{"formula": "LuTc4Ge2", "sg": "#65", "xc": "DFT (r2SCAN)", "plasma frequency [eV]": 3.73, "rms Fermi velocity [×10⁵ m/s]": 3.46, "resistivity times mean free path [×10⁻¹⁶ Ω m²]": 13.3, "lowest plasma frequency [eV]": 2.15, "highest plasma frequency [eV]": 4.36, "resistivity times mean free path along best axis [×10⁻¹⁶ Ω m²]": 9.75}
{"formula": "Mg5RhPd4", "sg": "#123", "xc": "DFT (r2SCAN)", "plasma frequency [eV]": 5.34, "rms Fermi velocity [×10⁵ m/s]": 8.04, "resistivity times mean free path [×10⁻¹⁶ Ω m²]": 15.0, "lowest plasma frequency [eV]": 4.94, "highest plasma frequency [eV]": 5.54, "resistivity times mean free path along best axis [×10⁻¹⁶ Ω m²]": 13.2}
{"formula": "Ca3Cu5Ga6", "sg": "#59", "xc": "DFT (r2SCAN)", "plasma frequency [eV]": 4.29, "rms Fermi velocity [×10⁵ m/s]": 5.66, "resistivity times mean free path [×10⁻¹⁶ Ω m²]": 16.2, "lowest plasma frequency [eV]": 2.90, "highest plasma frequency [eV]": 5.39, "resistivity times mean free path along best axis [×10⁻¹⁶ Ω m²]": 10.6}
{"formula": "Zr8Zn", "sg": "#139", "xc": "DFT (r2SCAN)", "plasma frequency [eV]": 2.68, "rms Fermi velocity [×10⁵ m/s]": 2.43, "resistivity times mean free path [×10⁻¹⁶ Ω m²]": 17.9, "lowest plasma frequency [eV]": 2.64, "highest plasma frequency [eV]": 2.71, "resistivity times mean free path along best axis [×10⁻¹⁶ Ω m²]": 17.3}
{"formula": "CrB-type CaSi", "sg": "#63", "xc": "DFT (r2SCAN)", "plasma frequency [eV]": 2.71, "rms Fermi velocity [×10⁵ m/s]": 4.33, "resistivity times mean free path [×10⁻¹⁶ Ω m²]": 31.0, "lowest plasma frequency [eV]": 1.93, "highest plasma frequency [eV]": 3.32, "resistivity times mean free path along best axis [×10⁻¹⁶ Ω m²]": 22.0}
{"formula": "FeNiPtCu", "sg": "I-4m2", "xc": "DFT (r2SCAN)", "plasma frequency [eV]": 6.07, "rms Fermi velocity [×10⁵ m/s]": 6.36, "resistivity times mean free path [×10⁻¹⁶ Ω m²]": 9.72, "lowest plasma frequency [eV]": 5.64, "highest plasma frequency [eV]": 6.84, "resistivity times mean free path along best axis [×10⁻¹⁶ Ω m²]": 7.21}
{"formula": "SrMgCu", "sg": "#71", "xc": "DFT (r2SCAN)", "plasma frequency [eV]": 3.96, "rms Fermi velocity [×10⁵ m/s]": 5.36, "resistivity times mean free path [×10⁻¹⁶ Ω m²]": 18.5, "lowest plasma frequency [eV]": 3.16, "highest plasma frequency [eV]": 4.95, "resistivity times mean free path along best axis [×10⁻¹⁶ Ω m²]": 12.7}
{"formula": "BaCa10Mg2", "sg": "#69", "xc": "DFT (r2SCAN)", "plasma frequency [eV]": 2.81, "rms Fermi velocity [×10⁵ m/s]": 3.31, "resistivity times mean free path [×10⁻¹⁶ Ω m²]": 22.9, "lowest plasma frequency [eV]": 2.55, "highest plasma frequency [eV]": 3.21, "resistivity times mean free path along best axis [×10⁻¹⁶ Ω m²]": 18.7}